Simulation summary

When Li4CdO3 (I-4m2) is calculated with r²SCAN+rVV10, the mean atomic volume is 9.9 Å³ per atom.